{"compound": "monoclinic AgCuCl4", "space_group": "No. 13", "method": "r²SCAN+D4", "ρ [g/cm3]": 3.79, "electronic DOS g(E_F) [per eV per atom]": 0.47}
{"compound": "tetragonal Cu2CdGeTe4", "space_group": "No. 121", "method": "HSEsol", "ΔH_f [eV atom⁻¹]": -0.27}